DFT results

SrRhGe3 in I4mm, No. 107 was studied in rev-vdW-DF2, where its density of states within about 0.2 eV of the Fermi level equals 0.354 states/eV per atom.
Within LDA, VNi5 in C2/m (+1.5% uniaxial strain along [001], other dimensions held) is found to have a density of states within about 0.2 eV of the Fermi level of 1.053 states/eV per atom.
AgCuAl4 in R-3m, No. 166 (lattice fixed to that of RuCuAl4) was studied in rMS-RPBEl, where its density of states within about 0.2 eV of the Fermi level equals 0.269 states/eV per atom.
NiAu in P4/nmm, No. 129 (at a pressure of 6 GPa) was studied in r²SCAN, where its density of states within about 0.2 eV of the Fermi level equals 0.707 states/eV per atom, its mean Fermi velocity equals 3.350 10⁵ m/s, its spin polarisation near the Fermi level equals -61.16 % and its largest spin moment on one atom equals 0.668 μB.